optB88-vdW//r2SCAN+rVV10 run on pristine (100) surface of TiN, reaction GaCl3 → GaCl2* + Cl* at a full inhibitor layer of aniline (bound by aniline → C6H6N* + ½ H2; 4.5 per nm²), supercell area of 1.78 nm² (remark: not checked against measurements; from a constrained structure, not a true saddle; other bonds change too; the top may be a constrained point on the way into the layer) finished: transition-state energy relative to the separated reactants = 0.19 eV, change in transition-state energy on inhibition, inhibited minus uninhibited, most favourable site on each surface = 3.25 eV
optB88-vdW//r2SCAN+rVV10 run on dehydrated amorphous SiO2 with 1.4 free OH groups per nm² and strained, exposed Si atoms, reaction O-[C3H9Si]* + HfCl4 → O-HfCl3* + [C3H9Si]Cl at a full inhibitor layer of (dimethylamino)trimethylsilane (bound by SiMe3(NMe2) → SiC3H9* + C2H6N*; 0.7 per nm²), supercell area of 1.45 nm² (remark: not checked against measurements; one patch of a glass that a learned potential made; the slab has a lower form) finished: transition-state energy relative to the separated reactants = 1.14 eV, activation barrier from the adsorbed state = 2.18 eV, ΔE, separated reactants → adsorbed products = 0.32 eV, energy of the separated products relative to the separated reactants = 0.08 eV
HSE06-D3(BJ)//r2SCAN+rVV10 run on amorphous HfO2 with 6.7 OH/nm², reaction O-H* + HfCp(OMe)3 → O-Hf(C5H5)(OMe)2* + MeOH (HfCp(OMe)3 = (cyclopentadienyl)trimethoxohafnium) at a full inhibitor layer of butanethiol (bound by BuSH + OH* → C4H9S* + H2O; 3.3 per nm²), less one molecule per cell,, supercell area of 1.19 nm² (remark: not checked against measurements; one patch of a glass that a learned potential made) finished: transition-state energy relative to the separated reactants = -0.88 eV, activation barrier from the adsorbed state = 0.66 eV, change in transition-state energy on inhibition, inhibited minus uninhibited, most favourable site on each surface = 1.06 eV, ΔE, separated reactants → adsorbed products = -1.21 eV, energy of the separated products relative to the separated reactants = -0.77 eV
optB88-vdW//r2SCAN+rVV10 run on Cu(111) (clean surface), reaction Ta(NtBu)(NMe2)3 → Ta(NtBu)(NMe2)2* + NMe2* (Ta(NtBu)(NMe2)3 = (tert-butylimido)tris(dimethylamido)tantalum) at a full inhibitor layer of butanethiol (bound by BuSH → C4H9S* + ½ H2; 6.1 per nm²), less one molecule per cell,, supercell area of 1.48 nm² (remark: not checked against measurements; a surface atom is drawn up, over an unknown barrier; an inhibitor lifts off the surface, over an unknown barrier; an unconfirmed saddle; includes a rearrangement of the surface; the inhibitors move aside, over an unknown barrier) finished: transition-state energy relative to the separated reactants = 1.03 eV, activation barrier from the adsorbed state = 1.96 eV, change in transition-state energy on inhibition, inhibited minus uninhibited, most favourable site on each surface = 1.99 eV
rev-vdW-DF2//r2SCAN+rVV10 run on bare Mo(110), reaction Si(OH)(OtBu)3 → Si(OtBu)3* + OH* (Si(OH)(OtBu)3 = tris(tert-butoxy)(hydroxy)silane) at a full inhibitor layer of (dimethylamino)trimethylsilane (bound by SiMe3(NMe2) → SiC5H14N* + ½ H2; 2.0 per nm²), less one molecule per cell,, 1.54 nm² cell (remark: not checked against measurements; from a constrained structure, not a true saddle) finished: transition-state energy relative to the separated reactants = 0.00 eV, activation barrier from the adsorbed state = 1.03 eV, change in transition-state energy on inhibition, inhibited minus uninhibited, most favourable site on each surface = 1.58 eV
rev-vdW-DF2//r2SCAN+rVV10 run on Ru(0001) (clean surface), reaction Ru(tmm)(CO)3 → Ru(tmm)(CO)2* + CO* (Ru(tmm)(CO)3 = tricarbonyl(trimethylenemethane)ruthenium) at a full inhibitor layer of CF3C2H4SH (bound by CF3C2H4SH → C3H4SF3* + ½ H2; 5.7 per nm²), supercell area of 1.57 nm² (remark: not checked against measurements; from a constrained structure, not a true saddle; the inhibitors move aside, over an unknown barrier) finished: transition-state energy relative to the separated reactants = 5.90 eV, activation barrier from the adsorbed state = 6.13 eV, change in transition-state energy on inhibition, inhibited minus uninhibited, most favourable site on each surface = 9.24 eV
optB88-vdW//r2SCAN+rVV10 run on bare W(110), reaction MoOF4 → MoF4* + O* at a full inhibitor layer of butanethiol (bound by BuSH → C4H9S* + ½ H2; 6.1 per nm²), 1.48 nm² cell (remark: not checked against measurements; from a constrained structure, not a true saddle; the inhibitors move aside, over an unknown barrier; the top may be a constrained point on the way into the layer) finished: transition-state energy relative to the separated reactants = 0.69 eV, change in transition-state energy on inhibition, inhibited minus uninhibited, most favourable site on each surface = 4.33 eV
rev-vdW-DF2//r2SCAN+rVV10 run on bare Pt(111), reaction Ru(tmm)(CO)3 → Ru(tmm)(CO)2* + CO* (Ru(tmm)(CO)3 = tricarbonyl(trimethylenemethane)ruthenium) at a full inhibitor layer of pyridine (bound by pyridine → C5H4N* + ½ H2; 4.2 per nm²), less one molecule per cell,, 1.67 nm² cell (remark: not checked against measurements; the inhibitors move aside, over an unknown barrier; the top may be a constrained point on the way into the layer) finished: transition-state energy relative to the separated reactants = 0.17 eV, change in transition-state energy on inhibition, inhibited minus uninhibited, most favourable site on each surface = 3.17 eV
rev-vdW-DF2//r2SCAN+rVV10 run on NH2/OH/NH-terminated amorphous Si2N2O (1.7, 3.4 and 3.4 groups/nm², respectively), reaction N-H* + Ru(EtCp)2 → N-Ru(EtCp)* + EtCpH (Ru(EtCp)2 = bis(ethylcyclopentadienyl)ruthenium) at a full inhibitor layer of (dimethylamino)trimethylsilane (bound by SiMe3(NMe2) + H* → SiC3H9* + C2H7N; 2.5 per nm²), supercell area of 1.18 nm² (remark: not checked against measurements; a higher saddle may lie on the way; from a constrained structure, not a true saddle; its edge-sharing tetrahedra may be unusually reactive; one patch of a glass that a learned potential made; the slab has a lower form) finished: transition-state energy relative to the separated reactants = 2.95 eV, activation barrier from the adsorbed state = 3.55 eV, change in transition-state energy on inhibition, inhibited minus uninhibited, most favourable site on each surface = 1.64 eV